First-principles data

With WC, we obtain for C substituting for N (site 1 of 2) in beta-Ge3N4 (P63/m) (1 in 16) a total spin magnetic moment of the cell of 1 μ_B and a largest on-site spin moment of 0.601 μ_B.